First-principles data

r²SCAN + T-matrix and Boltzmann transport gives a hydrogen-on-oxygen substitution (HO) in bromellite (beryllium oxide) (defect charge -1, off-center H resembling an interstitial next to a vacancy, scattering by free carriers excluded, mean over crystal directions) (remark: this method missed its lab check on dopants that give free carriers; the defect's scattering is probably a little low) a κ_lat(300 K) at a defect concentration of 1×10¹⁷ cm⁻³ of 353 W m-1 K-1, a κph (T = 300 K, n_def = 1 × 10¹⁸ cm⁻³) of 347 W m-1 K-1, a κL at room temperature with 1 × 10¹⁹ defects/cm³ of 302 W m-1 K-1, a κL at room temperature with 1 × 10²⁰ defects/cm³ of 153 W m-1 K-1 and a kL (300 K, defect conc. 1e21 cm⁻³) of 47.5 W m-1 K-1.
HSE06 (partly with r²SCAN force constants) + T-matrix and Boltzmann transport predicts that a gallium-on-carbon substitution (GaC) in 4H-silicon carbide (4H structure, defect on C_h with net charge +2 and 3 unpaired electrons, carrier scattering not included, 1e20 defects per cm³, mean over crystal directions) (remark: the same calculation in r2SCAN missed its lab check on dopants that give free carriers; the defect's scattering is probably a little low; leaves out scattering by the defect's spin or reorientation; from a small supercell, whose images affect the defect strongly) has a κL (300 K, boundary MFP 20 nm) of 24.5 W m-1 K-1, a κL (300 K, boundary MFP 100 nm) of 50.9 W m-1 K-1 and a κL (300 K, boundary MFP 1000 nm) of 84.8 W m-1 K-1.
r²SCAN + T-matrix and Boltzmann transport gives a sulfur-on-phosphorus substitution (SP) in cubic boron phosphide (net charge +1 per defect, number density 1 x 10^20/cm^3, scattering by free charge carriers excluded) (remark: this method missed its lab check on dopants that give free carriers) a κL (300 K, boundary MFP 20 nm) of 33.3 W m-1 K-1, a κL (300 K, boundary MFP 100 nm) of 101 W m-1 K-1 and a κL (300 K, boundary MFP 1000 nm) of 257 W m-1 K-1.
HSE06 (partly with r²SCAN force constants) + T-matrix and Boltzmann transport predicts that a nitrogen-on-oxygen substitution (NO) in rutile tin dioxide [P4_2/mnm] (1 × 10²⁰ cm⁻³ neutral defects, each with 1 unpaired spin) (remark: the same calculation in r2SCAN missed its lab check; leaves out scattering by the defect's spin or reorientation) has a lattice thermal conductivity perpendicular to the c axis at room temperature of 39.8 W m-1 K-1 and a lattice thermal conductivity along the c axis at room temperature of 59.4 W m-1 K-1.
HSE06 (partly with r²SCAN force constants) + T-matrix and Boltzmann transport gives a magnesium-on-zinc substitution (MgZn) in ZnInGaO4 (indium gallium zinc oxide) [R3m] (direction-averaged, ordered cell, neutral charge state, n_def = 1×10^20 cm^-3) (remark: the same calculation in r2SCAN missed its lab check; the real, disordered material conducts heat much less well) a phonon thermal conductivity at room temperature with the defect's mass mismatch but unchanged force constants of 24.2 W m-1 K-1 and a κL (300 K, defect IFC perturbation only) of 25.1 W m-1 K-1.
r²SCAN + T-matrix and Boltzmann transport gives F on N's site in wurtzite GaN [P63mc] (neutral, F relaxed off the site, like an interstitial beside a vacancy, 1e20 defects/cm³) (remark: this method missed its lab check; rough, as an atom is too loosely held to be harmonic) a lattice thermal conductivity perpendicular to the c axis at room temperature of 75.7 W m-1 K-1 and a lattice thermal conductivity along the c axis at room temperature of 76.5 W m-1 K-1.
PBEsol (partly with r²SCAN force constants) + T-matrix and Boltzmann transport gives interstitial Cr in diamond cubic Si [Fd-3m] (charge +1, 5 unpaired electrons, no free-carrier scattering, 1e20 defects/cm³) (remark: the same calculation in r2SCAN missed its lab check on dopants that give free carriers; leaves out scattering by the defect's spin or reorientation) a κL (300 K, boundary MFP 20 nm) of 11.6 W m-1 K-1, a κL (300 K, boundary MFP 100 nm) of 21.6 W m-1 K-1 and a κL (300 K, boundary MFP 1000 nm) of 36.3 W m-1 K-1.
HSE06 (partly with r²SCAN force constants) + T-matrix and Boltzmann transport predicts that Na on Ga's site in zinc-blende GaAs [F-43m] (charge -2, no free-carrier scattering, 1e20 defects/cm³) (remark: the same calculation in r2SCAN missed its lab check on dopants that give free carriers) has a phonon thermal conductivity at room temperature with the defect's mass mismatch but unchanged force constants of 39.8 W m-1 K-1.